Calculations on hexagonal AuCuN2Ti4 (#187) with r2SCAN yield a reflectivity (450 nm) of 50 %, a reflectivity (550 nm) of 51 %, a reflectivity (633 nm) of 52 % and a reflectivity (650 nm) of 51 %.
With r2SCAN, we obtain for tetragonal Ca2GaGe2 (#127) a mean Ca Bader volume of 14.4 Å3, a mean Ga Bader volume of 26.8 Å3 and a mean Ge Bader volume of 28.4 Å3.
Calculations on orthorhombic AgBiGeTe3 (#44) with r²SCAN+rVV10 yield a N_4d(E_F) of Ag in states/(eV·Ag atom) of 0.010, a N_6s(E_F) of Bi in states/(eV·Bi atom) of 0.003, a N_6p(E_F) of Bi in states/(eV·Bi atom) of 0.076, a N_4s(E_F) of Ge in states/(eV·Ge atom) of 0.009, a N_4p(E_F) of Ge in states/(eV·Ge atom) of 0.009 and a N_5s(E_F) of Te in states/(eV·Te atom) of 0.004.
With HSE06, we obtain for triclinic C6H12N6O10Zn (#2) a calculated min. direct gap of 4.11 eV and a calculated fundamental gap including spin–orbit effects of 4.08 eV.
Calculations on In5Sn (R32) with r2SCAN yield a spectral width of the indefinite-permittivity range of 0.00 eV and an average interband ε₂ between 800 and 2500 nm of 82.
With r²SCAN+rVV10 shifted to the HSE06 gap, we obtain for orthorhombic KRbTe (#62) a lowest photon energy with direct absorption coefficient α_dir ≥ 1 μm⁻¹ of 2.87 eV, a calculated optical absorption onset relative to E_g of 0.09 eV, a lowest photon energy with direct absorption coefficient α_dir ≥ 10 μm⁻¹ of 3.77 eV, a coefficient of direct absorption for 589 nm light of 0.00 per μm and a maximum theoretical PV efficiency for a 0.5-micrometer-thick absorber (direct absorption only) of 6.3 %.
With r2SCAN, we obtain for NiRh2 (P4/nmm) an unscreened plasma frequency of 6.90 eV, a Fermi-surface rms average of v_F of 4.49 ×10⁵ m/s, a product of electrical resistivity ρ and carrier mean free path λ of 5.09 ×10⁻¹⁶ Ω m², a minimum unscreened plasma frequency of 5.70 eV, a maximum plasma frequency of 7.43 eV and a ρλ along the most favorable axis of 4.31 ×10⁻¹⁶ Ω m².
Calculations on Sr2AuSi3 (Fmmm) with r2SCAN yield a lightness in the CIE L*a*b* color space of 70, an a* value of -2, a CIELAB b* of -3 and a C*_ab of 4.
Calculations on orthorhombic FNa3O4W (#62) with r2SCAN yield a mean Na Bader volume of 8.5 Å3, a mean W Bader volume of 12.2 Å3, a mean O Bader volume of 20.2 Å3 and a mean F Bader volume of 14.9 Å3.
With r²SCAN+rVV10, we obtain for monoclinic C8H13F2N3O3S (#4) an electron occupation of the 2p subshell per nitrogen atom of 3.4, a centroid of the occupied N 2p PDOS (E_VBM = 0) of -5.93 eV, an electron occupation of the 3p subshell per sulfur atom of 4.0, a centroid of the occupied S 3p PDOS (E_VBM = 0) of -2.11 eV, an electron occupation of the 2p subshell per fluorine atom of 5.7 and a centroid of the occupied F 2p PDOS (E_VBM = 0) of -3.29 eV.
With r2SCAN, we obtain for trigonal BaO8RuV2 (#147) an electron occupation of the 5p subshell per barium atom of 5.9, an electron occupation of the 4d subshell per ruthenium atom of 5.7, a centroid of the occupied Ru 4d PDOS (E_VBM = 0) of -3.98 eV, an electron occupation of the 3d subshell per vanadium atom of 3.0, a centroid of the occupied V 3d PDOS (E_VBM = 0) of -4.60 eV and an electron occupation of the 2p subshell per oxygen atom of 4.8.
Calculations on K4NpPu3O8 (R-3m) with r²SCAN+U yield a mean K Bader volume of 19.4 Å3, a mean Np Bader volume of 19.4 Å3, a mean Pu Bader volume of 19.0 Å3 and a mean O Bader volume of 15.9 Å3.